Computed values

Formula & Symmetry & Method & Remark & Result \\
\hline
TiMoSi & P4/nmm, no. 129 & GGA-PBEsol & - & density of states within about 0.2 eV of the Fermi energy 0.667 states/eV per atom \\
Hf2NS & P63/mmc & GGA-PBEsol & - & K$_0$ 199 GPa \\
VMnFeSn & F-43m & r²SCAN & doubtful: a missing or small moment may come from starting with too little spin, or none & lowest zone-center optical phonon frequency (negative if imaginary) 182.3 cm-1 \\
TiCoSb & P4/nmm, no. 129 & LAK & - & cell volume per atom 16.7 Å³ per atom \\
Pd$_7$Cd & Fm-3m, no. 225 & GGA-PBEsol & - & lowest zone-center optical phonon frequency (negative if imaginary) 97.35 cm-1 \\
In3AlP3Sb & R3m & revTPSS & - & electron effective mass 0.09 m_0 \\
KCo$_2$As$_2$ & I4/mmm, no. 139 & HSE & - & density of states within about 0.2 eV of the Fermi energy 0.228 states/eV per atom \\
TiNbZn$_4$ & F-43m, no. 216 & GGA-PBEsol & - & cell volume per atom 14.4 Å³ per atom \\